Q: What does HSE06-D3(BJ) on r2SCAN+rVV10 geometries give for a bilayer of H-WSTe (S-W-Te from the bottom) on H-WSTe (Te-W-S from the bottom) in AbA AcA stacking (stacking sequence read from the bottom up, capital letters denote anions) (remark: not checked against measurements; sensitive to the layer spacing, which this method didn't relax)?
A: The energy relative to AbA BaB stacking is 128.15 meV per unit cell.